- Mo_5 on the (101) face of α-cristobalite SiO2, single silanol number 4.9 OH/nm², without surface reaction: DFT (PBEsol) (remark: the same calculation in r2SCAN+rVV10 missed its lab check; may include a change of the surface itself; rests on an intact structure that is metastable against reacting with the surface; the flat form isn't level) energy of the heaped or upright form less the flat-lying form -2.66 eV
- copper cluster (n = 5) on a bare RuO2(110) substrate, without surface reaction: DFT (PBEsol) (remark: the same calculation in r2SCAN+rVV10 missed its lab check; the slab's magnetism may be an artefact; the flat form may be barely stable, or a saddle) energy of the heaped or upright form less the flat-lying form -0.78 eV
- supported Rh_5 cluster on NH2- and NH-covered β-Si3N4(10-10) (4.5 and 4.5 per nm², respectively), without surface reaction: r2SCAN+rVV10 (remark: this method missed its lab check; may include a change of the surface itself; an atom lies within the surface; the flat form isn't level) energy of the heaped or upright form less the flat-lying form -2.27 eV
- a 2-atom Cu cluster on TiN(111), with a full layer of NH in the places of the next N, unreacted with the surface: r2SCAN+rVV10 (remark: this method missed its lab check; an idealized termination) energy of the heaped or upright form less the flat-lying form 0.04 eV
- 3-atom Ir cluster on the Cu(100) surface, without surface reaction: r2SCAN+rVV10 (remark: this method missed its lab check; rests on an intact structure that is metastable against reacting with the surface) energy of the heaped or upright form less the flat-lying form 1.91 eV
- cobalt cluster (n = 6) on a bare TaC(100) substrate, without surface reaction: r2SCAN+rVV10 (remark: this method missed its lab check; a larger cell may hold a lower, longer shape) energy of the heaped or upright form less the flat-lying form -0.03 eV
- Re_5 on single-layer WSe2, without surface reaction: rev-vdW-DF2 (remark: the same calculation in r2SCAN+rVV10 missed its lab check) energy of the heaped or upright form less the flat-lying form -1.98 eV
- cluster of 5 Zn atoms on Si(111) terminated by a single H on each top Si atom, without surface reaction: rev-vdW-DF2 (remark: the same calculation in r2SCAN+rVV10 missed its lab check; the flat form isn't level) energy of the heaped or upright form less the flat-lying form -0.11 eV
- Mo_2 on single-layer MoS2, without surface reaction: r2SCAN+rVV10 (remark: this method missed its lab check; rests on an intact structure that is metastable against reacting with the surface) energy of the heaped or upright form less the flat-lying form 0.22 eV
- Sb_6 on clean tetragonal W2N(001) (β-Mo2N structure), without surface reaction: RPBE (remark: the same calculation in r2SCAN+rVV10 missed its lab check; the surface is metastable, as it has a lower form) energy of the heaped or upright form less the flat-lying form 1.65 eV
- a 6-atom Cu cluster on bare α-Al2O3(0001), unreacted with the surface: r2SCAN+rVV10 (remark: this method missed its lab check; the flat form isn't level) energy of the heaped or upright form less the flat-lying form 0.50 eV
- cluster of 6 gold atoms on the ruthenium (0001) surface with a quarter monolayer of oxygen ordered (2×2) in hcp hollow sites, without surface reaction: r2SCAN+rVV10 (remark: this method missed its lab check; a larger cell may hold a lower, longer shape; the slab's magnetism may be an artefact) energy of the heaped or upright form less the flat-lying form 0.34 eV
- a 6-atom Sn cluster on bare β-Mo2N(001), unreacted with the surface: DFT (PBEsol) (remark: the same calculation in r2SCAN+rVV10 missed its lab check) energy of the heaped or upright form less the flat-lying form 0.13 eV
- 4-atom Sb cluster on the Ta(110) surface, without surface reaction: RPBE (remark: the same calculation in r2SCAN+rVV10 missed its lab check; a much lower form may have been missed) energy of the heaped or upright form less the flat-lying form 4.11 eV
- graphene-supported Ru_4 cluster, without surface reaction: r2SCAN+rVV10 (remark: this method missed its lab check) energy of the heaped or upright form less the flat-lying form -0.55 eV
- 2-atom Ru cluster on the Ir(111) surface, without surface reaction: DFT (PBEsol) (remark: the same calculation in r2SCAN+rVV10 missed its lab check) energy of the heaped or upright form less the flat-lying form 2.88 eV